C, substitutional nitrogen dopant (N_C) in a sheet, on 1 of 54 sublattice sites / GGA-PBE / lattice constant a 2.463 Å / height between the outermost atoms 0.000 Å / mean distance from the doped site to its 3 nearest neighbours 1.409 Å / change in area per atom -0.268 %
NbS2, 2D sheet / GGA-PBE / lattice constant a 3.374 Å / height between the outermost atoms 3.080 Å